Computed values

monoclinic yttrium aluminum nitride YAl$_{3}$N$_{4}$ (space group Cm, monoclinic), O at an interstitial site (O$_{i}$), an ordered alloy; DD-RSH-CAM; nearest-neighbour O–Al distance, charge state +2: 1.73 angstrom